Simulation summary

hydroxylated monoclinic ZrO2(-111), with 4.5 bridging OH per nm², Zr atom (in C7H10NZr; bonded to N and 6 C, and to 2 O of the surface) of the adsorbed product of the step O-Zr(C5H5)(NMe2)2* → O-Zr(C5H5)(NMeCH2)* + HNMe2 (earlier: ZrCp(NMe2)3 binds at O-H and loses NMe2 as HNMe2), coverage 0.75 per nm² by PBEsol ΔSCF on r2SCAN+rVV10 geometries (remark: its lab check passed, but had no case like this; the product may have lower forms; less sure for a transition metal in a compound) -> Zr 3d5/2 chemical shift referenced to the substrate's own Zr 3d5/2 line -1.07 eV